Computed values

[DFT-PBE] CdSnMoO6(11-20) surface (space group No. 149), thickness t = 5.3 Å: surface formation energy = 0.64 J/m²
[DFT-PBEsol] Nb2O5(010) surface (space group No. 59), thickness t = 12.9 Å: surface formation energy = 0.75 J/m²